Compound; Symmetry; System; Theory; Remark; Result
Ti₁₃S₂₄ (113) surface; P1̄; TiS₂ (out of Ti₇S₁₂) termination above Ti₅S₉ (out of Ti₆S₁₂) and Ti₇S₁₂; r2SCAN; -; work function φ 5.1 eV
Sb2S6O21; P-1; Te on Sb's site, site 2i at 0.24 0.08 0.74; r2SCAN+rVV10 with HSE06 band edges; -; "unpaired electron number in the q = +1 state 0.00; unpaired electron number in the q = 0 state 1; unpaired electron number in the q = -1 state 0.00"
LaB₂C₂ (101) surface; P4/mbm; La termination above BC and, on the other side, BC termination above BC; r2SCAN; -; "average surface energy of the two slab faces 1.70 J/m²; mean tensile surface stress τ (in-plane average) 1.0 N/m"
Ba₆As₂PN (011) surface; P2₁/c; a half layer of Ba termination above BaAs, from the bulk band edges; HSE06; -; E_vac − E_CBM 1.2 eV
(BaₓCa₁₋ₓ)₂CuO₃ (x = 0.9); Immm; chemically disordered alloy; HSE06; -; computed band-gap energy 2.6 eV
zinc-blende gallium monoarsenide; F4̄3m; substitutional potassium impurity at the gallium site; DD-RSH-CAM; further charges may be stable; "trap level E_t − E_v (0/−1) 0.71 eV; trap depth E_c − E_t (0/−1) 0.82 eV; trap level E_t − E_v (−1/−2) 0.89 eV; trap depth E_c − E_t (−1/−2) 0.64 eV"
TiGeSi; C2/c; dilute B solute on Si's site; r2SCAN; -; "solution energy at the solubility limit 2.63 eV; volume change -5.9 Å³ per solute atom"
Pd₃S; Cmcm; dilute substitutional lanthanum impurity at the palladium site; r2SCAN; -; "solution energy at the solubility limit 2.15 eV; volume change 13.4 Å³ per solute atom"
wurtzite zinc monoxide; P6₃mc; vacancy-mediated lithium diffusion on the zinc sublattice, -3 charge state; HSE06; The guest and the vacancy have formal charges of one sign, so they may repel, and be kept together only by the definition; "barrier to migration along the (0 0 1) plane 1.09 eV; maximum saddle-point energy of jumps in which the solute moves 1.05 eV"
hcp elemental ruthenium (101̄1) surface; -; Ru termination above Ru; r2SCAN; -; E_surf 3.2 J/m²
monoclinic ZrO2; P21/c; Al on Zr's site next to Sr on Zr's site; r2SCAN; the host may rearrange around Al_Zr–Sr_Zr(-1); trap level E_t − E_v (−1/−3) 1.21 eV
Cu₁₋ₓAgₓ (x = 0.746); Fm3̄m; chemically disordered alloy; r2SCAN; -; formation energy from the elements 0.1 eV per atom